We ran TASK on near-interface W_Zn in an a-HfO2/a-InGaZn4O7 stack (a-HfO2 side of interface 1, d = 0.3 Å) (remark: one site in one model; shallow levels aren't counted; includes a wider rearrangement of the stack) and found that its stable charge state q for any EF in the a-InGaZn4O7 gap is 4 e.

We ran TASK on indium interstitial close to the amorphous Al2O3/amorphous InGaZn4O7 interface (6.4 Å into the amorphous InGaZn4O7 from interface 1, bonded to 5 O at charge +3) (remark: one site in one model; shallow levels aren't counted; includes a wider rearrangement of the stack; the defect moves or rebonds away from this site) and found that its stable charge state q for any EF in the a-InGaZn4O7 gap is 3 e.